First-principles data

Crystal  Symmetry  Case  Method  Remark  Result
orthorhombic BaSn2F5I  Pmma, No. 51  neutral vacancy on the F sublattice (VF) (site 2 of 3), 36-atom simulation cell  r²SCAN+rVV10  -  net spin magnetic moment per cell 1 Bohr magnetons; maximum site-projected spin moment 0.052 Bohr magnetons
Ag6Mo2O7F3Cl  P3m1  H substituting for O (site 2 of 3), 1 in 14  r²SCAN+rVV10  -  net spin magnetic moment per cell 1 Bohr magnetons; maximum site-projected spin moment 0.471 Bohr magnetons
tetragonal Cs2GeF2Cl4  I4/mmm, No. 139  Al substituting for Ge (AlGe), sublattice concentration 1/4  HSE  doubtful  net spin magnetic moment per cell 0.998 Bohr magnetons
Cs2NaTlF6  Fm-3m  Au substituting for Tl, 1 in 4  mBJ  -  net spin magnetic moment per cell 2 Bohr magnetons; maximum site-projected spin moment 1.073 Bohr magnetons